{"compound": "orthorhombic K₂Mo₂O₅(SeO₃)₂", "space_group": "Pnma", "method": "r2SCAN meta-GGA", "volume per atom [A^3/atom]": 15}
{"compound": "LaPd3Rh4O12", "space_group": "Im-3", "method": "r2SCAN meta-GGA", "volume per atom [A^3/atom]": 11}